First-principles data

When the (001) tetragonal Fe2Al surface [I41/amd, tetragonal] (22.3 Å film) is calculated with GAM, the density of states within about 0.2 eV of the Fermi level is 0.696 states/eV per atom, the spin polarisation near the Fermi level is -43.43 % and the largest spin moment on one atom is 2.656 μB.
We ran r²SCAN+SOC on the (10-10) hexagonal BaRh2Sn surface [P63/mmc, hexagonal] (11.8 Å film) and found that its density of states within about 0.2 eV of the Fermi level is 0.727 states/eV per atom.
When the (110) cubic YPdNiIn surface [F-43m, cubic] (4.6 Å film) is calculated with HSE06 hybrid DFT, the density of states within about 0.2 eV of the Fermi level is 0.353 states/eV per atom.
We ran DFT (PBEsol) on the (100) tetragonal CsCo2S2 surface [I4/mmm, tetragonal] (5.6 Å film) and found that its density of states within about 0.2 eV of the Fermi level is 0.671 states/eV per atom and its largest spin moment on one atom is 0.002 μB.
When the (110) tetragonal LaYAgZn surface [P4mm, tetragonal] (5.1 Å film) is calculated with WC, the density of states within about 0.2 eV of the Fermi level is 1.345 states/eV per atom.
We ran HSE03 on the (001) tetragonal SrMgZn surface [P4/nmm, tetragonal] (8.0 Å film) (remark: doubtful) and found that its density of states within about 0.2 eV of the Fermi level is 0.724 states/eV per atom.
When the (10-10) hexagonal Y2Pd6Sb3 surface [P-62m, hexagonal] (13.1 Å film) is calculated with DFT (PBEsol), the density of states within about 0.2 eV of the Fermi level is 0.480 states/eV per atom.
We ran r2SCAN meta-GGA on the (001) cubic Ta4SiSe8 surface [F-43m, cubic] (15.5 Å film) and found that its density of states within about 0.2 eV of the Fermi level is 0.307 states/eV per atom.
We ran HISS on the (10-10) rhombohedral Sc4PdCu2Ga surface [R-3m, rhombohedral] (5.3 Å film) and found that its density of states within about 0.2 eV of the Fermi level is 0.618 states/eV per atom.
When the (100) tetragonal ordered Zr0.2Ti0.8 surface [I4/m, tetragonal] (13.1 Å film) is calculated with HSE06 hybrid DFT, the density of states within about 0.2 eV of the Fermi level is 0.859 states/eV per atom.
We ran DFT (PBEsol) on the (10-10) hexagonal ZrRhGa surface [P-62m, hexagonal] (6.2 Å film) and found that its density of states within about 0.2 eV of the Fermi level is 1.091 states/eV per atom.
We ran r2SCAN meta-GGA on the (110) tetragonal Ta4Ru surface [I4/m, tetragonal] (5.1 Å film) and found that its density of states within about 0.2 eV of the Fermi level is 1.555 states/eV per atom.
We ran r2SCAN meta-GGA on a (100) film of ZrS (about 9 Å thick, with Se for the outermost S) and found that its density of states within about 0.2 eV of the Fermi level is 0.588 states/eV per atom.
When the (10-10) surface of La2Rh3Ge [P63/mmc] (4.9 Å film) is calculated with r2SCAN meta-GGA, the density of states within about 0.2 eV of the Fermi level is 1.002 states/eV per atom.
We ran HSE06 hybrid DFT on the (001) surface of Ti3W [Cmcm] (6.6 Å film) and found that its density of states within about 0.2 eV of the Fermi level is 1.065 states/eV per atom.
When the (100) tetragonal MnCo4 surface [I4/m, tetragonal] (8.2 Å film) is calculated with HSE06 hybrid DFT, the density of states within about 0.2 eV of the Fermi level is 0.172 states/eV per atom, the spin polarisation near the Fermi level is 22.35 % and the largest spin moment on one atom is 4.147 μB.